DFT results

bixbyite In2O3 [Ia-3], Au on In's site, on the In site with 6 O neighbours at a mean 2.18 Å, net spin 0 μB at charge +2 and 1 μB at charge +1 by DD-r2SCAN (remark: one charge is never the lowest (negative U)) => (2+/+) CTL above the VBM 1.79 eV, (2+/+) CTL below the CBM 1.73 eV
zinc-blende ZnS [F4̄3m], v_Zn defect, μ_tot(q = -1) = 1 μB, μ_tot(q = -2) = 0 μB by HISS (remark: one charge is never the lowest (negative U); this method missed its lab check) => (−/2−) CTL above the VBM 1.14 eV, (−/2−) CTL below the CBM 2.78 eV
α-quartz SiO₂ [P3₂21], Sn_Si-F_O associate, most favourable atomic arrangement for each defect charge by DFT (r2SCAN) (remark: not checked against measurements) => (+/0) CTL above the VBM 2.91 eV, shift per unit pressure of the (+1/0) defect level measured from the valence band edge, ET − EV 143 meV/GPa, rate of change with pressure of EC − ET for the (+1/0) level -50 meV/GPa
monoclinic HfO2 [P21/c], Ba on Hf's site next to Sn on Hf's site, in its lowest form at each charge by DD-r2SCAN (remark: not checked against measurements) => (−/2−) CTL above the VBM 2.22 eV, shift per unit pressure of the (-1/-2) defect level measured from the valence band edge, ET − EV 17 meV/GPa, rate of change with pressure of EC − ET for the (-1/-2) level -9 meV/GPa